Formula, Symmetry, System, Theory, E_form [eV]
Sc₄NiPd₃, Im3̄m, "neutral Pd vacancy (VPd), Pd-rich conditions", r²SCAN, 2.10
Zr₃₆Cd₁₈N₁₉, Amm2, "neutral N vacancy (VN), N-rich conditions", r²SCAN, 1.40
Tl2CaTe2, P-3m1, "neutral Ca vacancy, Ca-rich", r²SCAN+rVV10, 4.31
Sr₂Mg₂As₂S, R3̄m, "neutral S vacancy (VS), S-rich conditions", r²SCAN+rVV10, 5.36